Calculated properties

[r²SCAN] an O vacancy with added H near the interface of HfO2 on Ge(001), 0.4 Å into the amorphous HfO2 from interface 1, the upper (001) face of Ge against HfO2 (remark: one site in one model; includes a wider rearrangement of the stack; the carrier is trapped on other atoms nearby; the passivant doesn't stay bonded at the defect; not checked against measurements): binding energy (positive if bound) relative to a free H atom (charge +1 before and after) = 3.65 eV
[r²SCAN ΔSCF on r²SCAN+rVV10 geometries] pristine TiN(100), surface Ti atom (bonded to 5 N, and to Cl of the adsorbate; level with the adsorbate-free surface's top heavy atom; one of 5 alike) beside the adsorbed product of the step WCl5 → WCl4* + Cl*, coverage 0.86 per nm² (remark: its lab check passed, but had no case like this; may be in another magnetic state; the product may have lower forms): core-level Ti 2p3/2 binding-energy shift (relative to the substrate's own line) = 0.12 eV, initial-state part of the Ti 2p3/2 shift (relative to the substrate's own line) = 0.32 eV, final-state (screening) part of the Ti 2p3/2 shift (relative to the substrate's own line) = -0.20 eV
[r²SCAN] Cl_O in amorphous Ga-Zn oxide (Ga:Zn = 1:1), at an O site originally bonded to Ga at 1.92 Å, Ga at 1.96 Å, Zn at 2.00 Å, Zn at 2.21 Å (remark: a learned potential made the glass; not checked against measurements; one site in one model): Fermi level, counted upwards from the conduction band minimum, at which the ion takes two electrons and parts into a neutral O vacancy and a distant ion (charge +1) = 0.92 eV
[optB88-vdW//rev-vdW-DF2] reaction NiCp2* → Ni(Cp)* + (Cp)* on Ni/Si-terminated NiSi(111) precovered with 1.3 (Cp) per nm², 1.54 nm² cell (remark: the same calculation in rev-vdW-DF2 missed its lab check on clean surfaces' barriers; the saddle is mainly another motion than the bond's breaking; the clean surface's value is doubtful): energy of the transition state less that on the clean surface, both relative to the gas = -0.08 eV
[r²SCAN+rVV10] Ru(EtCp)2 adsorbed on hydroxylated monoclinic HfO2(-111), with 2.3 terminal OH, 2.3 bridging OH and 2.3 H2O per nm², coverage 0.76 per nm², intact (remark: not checked against measurements): adsorption energy (negative if bound) = -0.95 eV
[r²SCAN molecular dynamics] GaN(10-10), with one F on each top Ga and one H on each top N, recoil ejection of F from the surface, kick along the outward normal to the F atom, which has 1 F-Ga bond to the surface and is outermost, 0.99 nm² cell at 0 K (remark: not checked against measurements): outward kinetic energy left to the F once it has escaped (estimated after a recoil of 6.153 eV) = 0.27 eV, outward kinetic energy left to the F once it has escaped (estimated after a recoil of 8.307 eV) = 2.43 eV
[TASK on r²SCAN geometries] InP (F-43m) with Cl on 3.12% of the P sites (6.1×10²⁰ cm⁻³), periodic array of neutral dopants, at the undoped r2SCAN+rVV10 lattice, site symmetry m, no spin-orbit coupling (remark: not checked against measurements; the host is distorted throughout the cell; one dopant per cell can't show mixed charge states): number of free carriers per dopant in the host's bands = 0.00
[PBEsol ΔSCF on HSE06 geometries] Al2O3 on In0.5Ga0.5As(001) with As termination, As atom (bonded to 1 S at 2.39 Å, 1 Ga at 2.60 Å and 1 In at 2.69 Å; bonded to the added S; 0.9 Å into the In0.5Ga0.5As from the interface) at an As dangling bond (backed by one As, one Ga and one In) with S in place of the As (charge 0; 1.3 Å into the In0.5Ga0.5As from the interface) in a stack (remark: atoms' shifts narrowly missed their lab check; one small model of the interface; the alloy is an ordered stand-in): core-level As 3d binding-energy shift (relative to the same atom without the defect) = 0.30 eV, initial-state part of the As 3d shift (relative to the same atom without the defect) = 0.32 eV, final-state (screening) part of the As 3d shift (relative to the same atom without the defect) = -0.02 eV
[r²SCAN ΔSCF on r²SCAN+rVV10 geometries] hydroxylated bixbyite Y2O3(111) surface with 3.1 bridging OH groups per nm², surface Y atom (bonded to 5 O, and to Cl of the adsorbate; 1.5 Å below the adsorbate-free surface's top heavy atom; one of 3 alike) beside reacted SiMe3Cl (split into C3H9Si (on O) and Cl (on Y)), coverage 0.52 per nm² (remark: its lab check passed, but had no case like this; other products may be lower; less sure for a transition metal in a compound): core-level Y 3d5/2 binding-energy shift (relative to the substrate's own line) = 0.49 eV, initial-state part of the Y 3d5/2 shift (relative to the substrate's own line) = 0.52 eV, final-state (screening) part of the Y 3d5/2 shift (relative to the substrate's own line) = -0.03 eV
[GGA-PBEsol] Al_Si at the (114)[1-10] symmetric tilt grain boundary in C11b MoSi2, one solute atom per 0.81 nm² (remark: not checked against measurements; the fracture surfaces are metastable): Rice-Wang change in the work of separation per solute atom (negative if embrittling) (solute left where the cleavage finds it) = 0.17 eV
[HSE] 4H-carborundum (P63mc, hexagonal), (Ga_Si–H_i) defect complex, on the quasi-cubic site of Si, net spin 1 μB at charge -1 and 0 μB at charge -2 (remark: one charge is never the lowest (negative U); the pair isn't bound at some charges; such energies were too low in their lab check): vertical emission energy if radiative (electron capture at charge -1) = 0.71 eV, vertical photoionization energy (electron release from charge -2) = 2.17 eV, vertical emission energy if radiative (hole capture at charge -2) = 0.97 eV, vertical photoionization energy (hole release from charge -1) = 2.43 eV
[optB88-vdW on rev-vdW-DF2 geometries] adsorbate-free Ni(111) surface, ordered monolayer of the alkyne C8H6 (R-C≡CH → RCC* + ½ H2, R = phenyl), 3.21 molecules per nm², 1 per cell (remark: not checked against measurements): reaction energy per molecule (from the uncoated surface and the gas, negative if favourable) = -2.13 eV